First-principles data

| Compound | Theory | Remark | Result |
|---|---|---|---|
| B grain-boundary diffusion in fcc Rh along the Σ5 (210)[001] symmetric tilt boundary | DFT (r2SCAN) | this method missed its lab check | diffusion barrier of interstitial B along [001] 1.41 eV; diffusion barrier of interstitial B along [12̄0] 1.95 eV |
| B diffusion along the Σ11 (332)[1-10] symmetric tilt grain boundary in bcc Mo | RPBE | the same calculation in r2SCAN missed its lab check | diffusion barrier of interstitial B along [11̄0] 1.97 eV; diffusion barrier of interstitial B along [113̄] 0.83 eV |
| B diffusion along the (10-11)[1-210] symmetric tilt grain boundary in hcp Ru | DFT-PBEsol | the same calculation in r2SCAN missed its lab check | diffusion barrier of interstitial B along [12̄10] 1.19 eV; diffusion barrier of interstitial B along [101̄2̄] 2.18 eV |